{"compound": "MnFe2C", "space_group": "P21/c", "method": "DFT (r2SCAN)", "remark": "doubtful: it includes the strain energy of another functional's geometry", "E_mix (ref. Mn3C and Fe3C, both Pnma) [meV per atom]": 60.24}